[r2SCAN] Y3Ni4Al2 intermetallic (C2/m, monoclinic): formation energy from the elements = -0.5 eV per atom
[r2SCAN] La2MnPd3Sn4 intermetallic (P-4m2, tetragonal): ħω_p = 3.65 eV, Fermi velocity v_F (rms) = 5.47 ×10⁵ m/s, product of resistivity and mean free path = 21.4 ×10⁻¹⁶ Ω m², minimum plasma frequency = 1.16 eV, largest principal plasma frequency = 4.40 eV, best-axis ρλ = 15.0 ×10⁻¹⁶ Ω m²
[r2SCAN] Rb3CoAg2H9 (R-3m): Bader volume averaged over Rb sites = 26.8 Å^3, Bader volume averaged over Co sites = 10.8 Å^3, Bader volume averaged over Ag sites = 21.1 Å^3, Bader volume averaged over H sites = 8.9 Å^3
[r2SCAN] TaNb2Zn (P4mm): 5d orbital population per Ta atom (occupied states) = 4.1, normalized first moment of the occupied Ta 5d projected density of states about E_F = -1.89 eV, 4d orbital population per Nb atom (occupied states) = 4.4, normalized first moment of the occupied Nb 4d projected density of states about E_F = -1.83 eV, 3d orbital population per Zn atom (occupied states) = 9.9, normalized first moment of the occupied Zn 3d projected density of states about E_F = -7.20 eV
[r2SCAN] famatinite-type Cu3AsSe4: abs. cross section per particle volume (small sphere in water, 400–700 nm) = 14 μm²/μm³, abs. cross section per particle volume (small sphere in water, 700–1350 nm) = 8.7 μm²/μm³
[r2SCAN] Sc4BSe3 (Cmmm): abs. cross section per particle volume (small sphere in water, 400–700 nm) = 16 μm²/μm³, abs. cross section per particle volume (small sphere in water, 700–1350 nm) = 7.3 μm²/μm³
[r2SCAN] Yb2FeC4 (ytterbium iron carbide) (Ibam, orthorhombic): formation energy from the elements = -0.2 eV per atom
[r2SCAN] NiPd3Cu12 intermetallic (P4/mmm, tetragonal): real part of the dielectric function at 633 nm = -11, imaginary dielectric function ε_2(633 nm) = 17
[r2SCAN] Heusler Ru2MnSn: D(E_F) with spin-orbit interaction = 0.62 per eV per atom
[r2SCAN] Ce2SnH2 (I4/mmm): cell volume per atom = 20 Å3/atom
[r2SCAN] Sc2MnFeGe2 (Ibam): magnitude of the Ge quadrupole coupling constant = 9.59 MHz, Ge NQR frequency ν_NQR (highest line) = 1.59 MHz
[r2SCAN] Ba2W2N5 (barium tungsten nitride) (C2/m, monoclinic): stiffness coefficient c11 = 170 GPa, stiffness coefficient c12 = 105 GPa, stiffness coefficient c13 = 50.1 GPa, stiffness coefficient c22 = 217 GPa, stiffness coefficient c23 = 82.2 GPa, stiffness coefficient c33 = 131 GPa
[r2SCAN] pyrochlore cadmium osmate: electron effective mass = 0.80 m0
[r2SCAN+rVV10] Cl6 In1 Na2 Sb1 (R3, rhombohedral): nearest-neighbour bond length d(Sb–Cl) = 2.59 angstrom, nearest-neighbour bond length d(Na–Cl) = 2.71 angstrom, nearest-neighbour bond length d(In–Cl) = 3.13 angstrom
[r2SCAN] Bi6RuO12 (bismuth ruthenium oxide) (P-1, triclinic): stiffness coefficient c45 = 19.9 GPa, stiffness coefficient c46 = 13.1 GPa, stiffness coefficient c56 = 9.2 GPa
[r2SCAN] BiCdIrO6 (bismuth cadmium iridium oxide) (P-31c, trigonal): cell volume per atom = 13 Å3/atom